Simulation summary

S substituting for N in InN in F-43m (6.25% S) was studied in PBE, where its unit cell dimension a equals 5.111 Å, its ⟨dNN⟩ (dopant site, 4-fold coordination) equals 2.536 Å and its ΔV/V (per-atom volumes) equals 3.579 %.
Within PBEsol, a (11-20)-oriented surface of AuAg in R-3m (7.2 Å thin film) is found to have a DOS near EF (about ±0.2 eV) of 0.305 states/eV per atom.
Within r²SCAN+D3(BJ)+SOC, a neutral C vacancy (V_C) in HfZrC2 in R-3m (28 atoms per supercell, pure elements as reference) is found to have an energy of formation of 1.64 eV.
A (010)-oriented surface of Ni2GeSi in Pmc21 (11.2 Å thin film) was studied in r²SCAN+rVV10 (remark: doubtful), where its DOS at the Fermi level equals 0.540 states/eV per atom.